Simulation summary

formula  symmetry  theory  result
BaGe2F6  Immm, #71  r2SCAN meta-GGA  lowest zone-center optical phonon frequency (negative if imaginary) -117.2 1/cm; orientationally averaged electronic relative permittivity εr,∞ 2.803; long-wavelength index of refraction (isotropic average) 1.674
Zn3LaCd2  P6/mmm, #191  r2SCAN meta-GGA  density ρ 7.561 g/cc; average nearest-neighbour interatomic distance 2.846 Å; a-axis lattice constant 5.636 Å; unit cell dimension c 4.470 Å; average of the 6 shortest interatomic distances from the Cd site 2.764 Å
Cs3AsS3  R3m, #160  r2SCAN+D4  formation energy per atom -1.13 eV/atom
CdHgZn4Se6  P3m1  HSE06 hybrid DFT  density ρ 5.772 g/cc; average nearest-neighbour interatomic distance 2.510 Å; a-axis lattice constant 4.127 Å; unit cell dimension c 20.45 Å; average of the 4 shortest interatomic distances from the Se site 2.539 Å